[r2SCAN+rVV10] α-cristobalite SiO2(101) with 4.9 single silanols per nm², gain peak (mostly the umbrella of CH3 bonded to C; the higher in wavenumber of 2 such) in the infrared difference spectrum (after less before, reacting groups only, field normal to the surface, 20 cm-1 line width) of the step O-HfCl3* + tBuOH → O-HfCl2(OtBu)* + HCl (earlier: HfCl4 binds at O-H and loses Cl as HCl), 1.6 nm² cell (remark: such values missed their lab check in r2SCAN+rVV10; the product may have lower forms): harmonic vibrational frequency = 1410 cm-1